Calculated properties

With r²SCAN, we obtain for Aurivillius-phase BaBi2Ta2O9 (I4/mmm, #139) (remark: has imaginary modes) a most negative vibrational frequency of the lattice of -82 1/cm, a maximum phonon wavenumber of 937 1/cm and a frequency of the highest longitudinal optical (LO) mode at the Γ point of 791 1/cm.